Computed values

Within rev-vdW-DF2, hexagonal Rh₃Th₇ (space group P6₃mc, hexagonal) is found to have a net spin moment of 0.00 μB per atom.